{"compound": "Al4As3Sb", "space_group": "R3m, No. 160", "system": "on the lattice of Ga4As3Sb", "method": "MACE-MPA-0 (machine-learned potential)", "lowest Γ-point phonon frequency excluding acoustic modes (imaginary reported as negative) [1/cm]": 49.88}
{"compound": "YScO3", "space_group": "Imma", "method": "DFT (PBEsol)", "lowest Γ-point phonon frequency excluding acoustic modes (imaginary reported as negative) [1/cm]": -105.7, "⟨ε∞⟩": 4.764, "direction-averaged n(0)": 2.183}